Computed values

## C on Si's site with added F near the interface of nitrided SiO2 on the polar faces of 4H-SiC, 5.8 Å from interface 1 into the 4H-SiC, Si-face (0001) 4H-SiC in contact with nitrided SiO₂
HSE06 results
remark: one site in one model; a metastable level; this method missed its lab check
(+1/0) charge transition level above the VBM of 4H-SiC: 2.04 eV
(0/-1) charge transition level above the VBM of 4H-SiC: 1.64 eV